1. rhombohedral In4Al4P4Sb3As (R3m): PBE E_mix (ref. InAlPAs and InAlPSb, both R3m) 5.535 meV per atom, Hill shear modulus 30.57 GPa, isotropic Young's modulus in the Voigt–Reuss–Hill (VRH) scheme 77.44 GPa, C11 102.6 GPa, C12 35.18 GPa, C13 28.41 GPa